Si (space group Fd-3m), interstitial Ti at the perfect 60° dislocation, Burgers vector 1/2⟨110⟩, line along ⟨110⟩, glide plane (111), core structure: glide set, with a 5/7 ring and its core atoms paired along the line, one defect per 15.4 Å of line by HSE06 on r²SCAN geometries (remark: the same calculation in r2SCAN missed its lab check) -> dislocation binding energy for a Fermi level 0.23 eV above the valence band maximum, positive if attractive 0.30 eV, dislocation binding energy for a Fermi level 0.73 eV above the valence band maximum, positive if attractive 0.29 eV
silicon carbide (space group F-43m), P on Si's site at the C core of the 90° Shockley partial, Burgers vector 1/6⟨112⟩, line along ⟨110⟩, glide plane (111), core structure: glide set, with the double-period reconstruction, one defect per 12.3 Å of line by HSE06 on r²SCAN geometries (remark: the same calculation in r2SCAN missed its lab check in Si) -> dislocation binding energy for a Fermi level 0.55 eV above the valence band maximum, positive if attractive 0.30 eV, dislocation binding energy for a Fermi level 2.23 eV above the valence band maximum, positive if attractive 0.30 eV